zinc blende InP (F-43m), substitutional nitrogen impurity at the phosphorus site adjacent to hydrogen in an interstitial position, charge 0, spin 1/2, about C3v symmetry, nucleus: P with 4 In at 2.55 Å, 2.55 Å from the atom with the most spin, mean of 3 alike by HSE06 hybrid DFT (remark: the isotropic part lacks core polarization) → weakest principal phosphorus-31 hyperfine coupling 94.7 MHz, intermediate-magnitude principal value of the ³¹P hyperfine tensor 97.4 MHz, strongest principal phosphorus-31 hyperfine coupling 149 MHz
zinc blende GaP, gallium vacancy adjacent to hydrogen in an interstitial position, charge -1, spin 1/2, about Cs symmetry, nucleus: P with 3 Ga at 2.35 to 2.36 Å, with the most spin by HSE06 hybrid DFT (remark: the isotropic part lacks core polarization) → weakest principal phosphorus-31 hyperfine coupling 184 MHz, intermediate-magnitude principal value of the ³¹P hyperfine tensor 185 MHz, strongest principal phosphorus-31 hyperfine coupling 809 MHz